Calculations on Ca migration by the vacancy mechanism in MoC (space group P-6m2) (on Mo's site, paired with a vacancy of Mo) with RPBE on r2SCAN geometries (remark: not checked against measurements; the host rearranges differently round the pair and the lone vacancy) yield a solute-vacancy binding energy (positive if they attract) of 1.58 eV.
With DD-PBE0 on HSE06 geometries, we obtain for a pair made of P-site O and Ga-site Mg in gallium(III) phosphide (charge -1, spin 1/2, about Cs symmetry, nucleus: O with 2 Ga at 1.94 Å and 1 Mg at 2.00 Å, part of the defect, 2.89 Å from the atom with the most spin) an isotropic ¹⁷O hyperfine coupling a of -129 MHz, an axial ¹⁷O hyperfine coupling b (A∥ = a + 2b) of -8.33 MHz, a quadrupole coupling eQVzz/h of ¹⁷O of -5.31 MHz and a net spin on the atom (in its Voronoi cell) of 0.094 electrons.
With harmonic transition-state theory on rev-vdW-DF2, we obtain for the reaction Pt(cod)* + O* → Pt(cyclo[CH₂CH₂CHCHCH₂CHCHCH])* + OH* on Pt(111) (cod: 1,5-cyclooctadiene) (remark: this method missed its lab check on barriers) a log10 of the forward rate constant in s⁻¹ (200 °C, per site at unit coverages) of 1.0, a log10 of the forward rate constant in s⁻¹ (300 °C, per site at unit coverages) of 3.2, a log10 of the forward rate constant in s⁻¹ (400 °C, per site at unit coverages) of 4.7 and a log10 of the backward rate constant in s⁻¹ (300 °C, per site at unit coverages) of 6.2.
With r2SCAN with HSE06 band edges, we obtain for an interstitial Mg atom in AlInP₂ (space group P-4m2) (with the pure elements as reservoirs) (remark: a lower state may be missing; not checked against measurements) a formation energy with Fermi level in mid gap of 1.01 eV and a most stable charge with Fermi level in mid gap of 2 e.
Calculations on a C atom (bonded to H and 2 O) of intact adsorbed HCOOH on fluorinated anatase TiO₂(101), with 5.2 terminal F and 5.2 bridging F per nm² (coverage 0.86 per nm²) with r2SCAN on r2SCAN+rVV10 geometries (remark: less sure, as electrons probably drifted into a level that the hole pulls down) yield a Bader charge of C (with the core hole, counting its charge) of 0.55 e and an adsorbate's gain of Bader electrons with the core hole (which overstates the charge transfer) of 0.24.
Calculations on a Cl atom (in ClSn; bonded to Sn, and to Ta of the surface) of reacted SnCl4 (split into Cl2Sn (on Ta) and 2 × Cl (on Ta)) on clean, distorted cubic TaN(100) surface (coverage 0.65 per nm²) with RPBE ΔSCF on r2SCAN+rVV10 geometries (remark: not checked against measurements; the thin slab distorts; the surface is metastable, as it has a lower form; the slab is probably too thin, so it may be 0.4 eV off; other products may be lower) yield a core-level Cl 2p3/2 binding-energy shift (relative to Cl bonded to Sn in gaseous SnCl4, after adding the adsorbate-free surface's work function) of -4.12 eV.
With DFT (r2SCAN), we obtain for an O vacancy near the interface of a SiO₂ layer on the polar faces of GaN (1.1 Å into the amorphous SiO2 from interface 2, the N face, (000-1), of GaN against SiO2, total charge 0, reaction: Si-Si + H2 → Si-H + H-Si) (remark: one path at one site in one model; not checked against measurements) a forward barrier of 2.45 eV, a reverse barrier of 1.79 eV and a reaction energy (final less initial state) of 0.66 eV.
With RPBE + harmonic transition-state theory on rescaled r2SCAN geometries and vibrations, we obtain for an excess fluorine atom in a-W₆₄B₂₀N₁₆ (mean over cells, no tunneling) (remark: not checked against measurements; a site's energy may be too low, if the glass itself settled; a most stable site has a host atom moved to another place, and a lower one may have been missed; one hop may have a higher saddle; a cell of the glass isn't fully settled; the settled glass's own saddles weren't calculated, which makes the barrier unsure; an unconverged hop may be higher; leaves out a cell with no converged saddle; for H in metallic glasses such barriers are mostly above the measured ones; a learned potential made the glass; may be off by several orders of magnitude) a log10 of the diffusivity in m²/s (25 °C) of -61.2, a log10 of the diffusivity in m²/s (100 °C) of -50.3 and a log10 of the diffusivity in m²/s (400 °C) of -31.0.
Calculations on a Si atom (bonded to 4 C at 1.87 to 1.94 Å; 3.0 Å from the defect's centre; 3.4 Å into the 4H-SiC from the interface at the Si face (0001) of 4H-SiC) at interstitial H (charge +1; 4.6 Å into the 4H-SiC from the interface at the Si face (0001) of 4H-SiC) in a stack of Al2O3 on 4H-SiC(0001) with PBEsol ΔSCF on HSE06 geometries (remark: atoms' shifts narrowly missed their lab check; one small model of the interface; the frozen core made Si's shifts 12% too large in test molecules) yield a core-level Si 2p binding-energy shift (relative to the same atom without the defect) of 0.80 eV, an initial-state part of the Si 2p shift (relative to the same atom without the defect) of 0.80 eV and a final-state (screening) part of the Si 2p shift (relative to the same atom without the defect) of 0.00 eV.
With harmonic transition-state theory on RPBE//rev-vdW-DF2, we obtain for the reaction TiCpCl3* → Ti(cyclo[CCHCHCHCH])Cl3* + H* on Si-terminated C54-TiSi2(111) precovered with 3.3 (Cp) per nm² (1.82 nm² cell) (remark: a lower path may have been missed; may be too fast, as any rise to the separated fragments isn't counted) a log10 of the reaction probability per collision from the gas (300 °C, if the layer doesn't block it) of -34.2.
Calculations on a pair made of B-site Si and B-site Si in cubic boron arsenide (space group F-43m) (in its lowest form at each charge) with DFT (r2SCAN) (remark: not checked against measurements) yield a relaxation volume (charge 0) of 26.1 Å³, a slope of the formation energy with tensile biaxial strain in the (001) plane (charge 0, minimum over orientations) of -392 meV/%, a slope of the formation energy with tensile biaxial strain in the (001) plane (charge 0, maximum over orientations) of -276 meV/%, a slope of the formation energy with tensile strain under uniaxial stress along [110] (charge 0, minimum over orientations) of -195 meV/% and a slope of the formation energy with tensile strain under uniaxial stress along [110] (charge 0, maximum over orientations) of -76 meV/%.
With LAK on r2SCAN geometries, we obtain for an O atom (bonded to 2 In and 2 Ga; 2.90 Å from the defect) at an O vacancy (charge +2; the missing O was bonded to 4 In; nearest metals In at 2.5 Å, In at 2.6 Å, In at 2.7 Å, In at 2.8 Å and Ga at 2.9 Å) in amorphous In-Ga oxide (In:Ga = 3:1) (remark: such values missed their lab check; a learned potential made the glass) a quadrupole coupling C_Q of ¹⁷O of 2.55 MHz.
With r2SCAN on HSE06 geometries, we obtain for Ta on Hf's site next to Zr on Hf's site in monoclinic HfO2 (space group P21/c) (charge 0, spin 1/2, about C1 symmetry, nucleus: O with 1 Ta at 2.15 Å, 1 Zr at 2.18 Å and 2 Hf at 2.21 to 2.27 Å, 2.15 Å from the atom with the most spin) a quadrupole coupling eQVzz/h of ¹⁷O of -1.11 MHz and a net spin on the atom (in its Voronoi cell) of 0.045 electrons.
With DFT (PBEsol), we obtain for the band of the bend of CH bonded to two C and Ir (mixed with the C-C stretch of CH bonded to two C and Ir; the 2nd highest in wavenumber of 5 such; 2 modes per cell) at the reacting site before the step C5H5* + H* → CpH (earlier: CpH dissociates at a bond to H) on pristine Ir(111) slab (1.0 nm² cell) (remark: such values missed their lab check in r2SCAN+rVV10) a harmonic wavenumber (intensity-weighted mean) of 1225 cm-1.
Calculations on the elementary step Ru(C2H5)Cp(CO)2* → Ru(CH3CH)Cp(CO)2* + H* on the Ru(10-15) surface precovered with 4.1 C₂H₅ species per nm² (1.69 nm² cell) with RPBE//rev-vdW-DF2 (remark: any barrier to entering the layer is left out) yield an energy of the transition state relative to the gas-phase reactant of 1.15 eV.
Calculations on an O atom (bonded to 2 Al at 1.71 to 1.76 Å with an angle of 128°; 3.6 Å from the defect's centre; 3.6 Å into the amorphous Al2O3 from the other interface) at an O vacancy (charge -2; 4.4 Å into the amorphous Al2O3 from the interface) in a stack of amorphous Al2O3 on amorphous SiO2 with HSE06 ΔSCF (remark: atoms' shifts narrowly missed their lab check; one small model of the interface; includes a wider rearrangement of the stack) yield a core-level O 1s binding-energy shift (relative to the mean line inside the amorphous Al2O3 without the defect) of -2.40 eV.
With DFT (r2SCAN), we obtain for an O atom (bonded to 2 Ga and 2 Zn; 2.59 Å from the defect) at an O vacancy (charge +2; the missing O was bonded to 2 Ga and 1 Zn; nearest metals Ga at 1.8 Å, Zn at 2.5 Å, Ga at 2.6 Å, Ga at 2.7 Å and Ga at 3.4 Å) in a-GaZnO (Ga:Zn = 1:1) (remark: such values missed their lab check; a learned potential made the glass; includes a lasting rearrangement of the glass) a quadrupole coupling C_Q of ¹⁷O of -4.14 MHz and a field-gradient asymmetry η of 0.48.
With HSE06-D3(BJ)//r2SCAN+rVV10 with a CCSD(T) cluster correction, we obtain for the reaction O-H* + O-SnMe(NMe2)2* → (O)2SnMe(NMe2)* + HNMe2 (later ligand exchange; following O-H* + SnMe(NMe2)3 → O-SnMe(NMe2)2* + HNMe2; the grafted Sn is bonded to one O of the surface) on OH-terminated amorphous SiO₂ (4.1 OH nm⁻²) (1.45 nm² cell) (remark: r2SCAN+rVV10 missed its lab check on barriers; a higher saddle may lie on the way; one patch of a glass that a learned potential made) an activation barrier of 0.56 eV, a reverse barrier (from the adsorbed products) of 0.97 eV and an overall barrier (largest rise from any state to a later one, desorption included) of 1.02 eV.
With rev-vdW-DF2, we obtain for H₂ adsorbed on the Si-terminated NiSi₂(111) surface pre-covered by 7.8 Cl nm⁻² (1.15 nm² cell) (remark: this method missed its lab check on clean surfaces) an adsorption energy (negative if bound) of -0.04 eV and a change in adsorption energy from the clean surface (positive if weaker) of 0.01 eV.
With DFT (r2SCAN), we obtain for a pair made of Ga-site Sn and O-site C in β-gallium(III) oxide (in its lowest form at each charge) (remark: not checked against measurements) a relaxation volume (charge +1, Fermi level at the valence band top) of 11.3 Å³, a relaxation volume (charge +1, Fermi level at the conduction band bottom) of 18.5 Å³, a slope of the formation energy with tensile biaxial strain in the (001) plane (charge +1, Fermi level at the valence band top) of -344 meV/% and a slope of the formation energy with tensile strain under uniaxial stress along [100] (charge +1, Fermi level at the valence band top) of -128 meV/%.
Calculations on the second saddle point on the aqueous H₂O₂ oxidation pathway of the Ge-Si bond of GeH₂F-SiH₃, a cluster model of SiGe (3 further explicit waters, etchant at 1 mol/L, multistep oxidation; at this point: Ge-O forms, Ge-Si breaks and O-O breaks) with ωB97M-V/SMD//B3LYP-D4 yield a Ge-Si Wiberg bond order (bond to the leaving group) of 0.76, an intrinsic atomic orbital charge on the central Ge of 0.63 e, an intrinsic atomic orbital charge on the leaving Si of 0.63 e and a Ge-O Wiberg bond order (forming bond) of 0.16.
Calculations on the band of the umbrella of CH3 bonded to Si and W (mixed with the antisymmetric deformation of CH3 bonded to Si and W; 2 modes per cell) at the reacting site after the step SiMe3(NMe2) → SiMe3* + NMe2* on pristine W(110) slab (1.1 nm² cell) with rev-vdW-DF2 (remark: such values missed their lab check in r2SCAN+rVV10; the product may have lower forms) yield a harmonic wavenumber (intensity-weighted mean) of 1302 cm-1.
With DFT (PBEsol), we obtain for migration of the Pd_Nb–V_Nb pair in niobium metal (path: the lowest for long-range travel) (remark: an unconfirmed saddle; this method missed its lab check) a lowest principal value of the saddle's elastic dipole less the ground state's orientation average (positive if it expands the crystal) of -3.4 eV, a middle principal value of the saddle's elastic dipole less the ground state's orientation average (positive if it expands the crystal) of 3.5 eV and a highest principal value of the saddle's elastic dipole less the ground state's orientation average (positive if it expands the crystal) of 3.5 eV.
Calculations on a shorted capacitor of wurtzite Al₀.₆₇Sc₀.₃₃N (0001) between a platinum (111) bottom electrode and a gold (111) top electrode (8 cation planes thick, ordered alloy with zigzag chains of the rarer cation, fcc Pt and fcc Au strained to fit the film, abrupt single-domain model, polarized away from the top interface) with PBEsol on r2SCAN+rVV10 geometries (remark: the same calculation in HSE06 missed its lab check) yield an electron barrier (interface that the polarization points away from) of 1.94 eV, an electron barrier (interface that the polarization points toward) of 1.78 eV, a hole barrier (interface that the polarization points away from) of 0.82 eV and a hole barrier (interface that the polarization points toward) of 0.98 eV.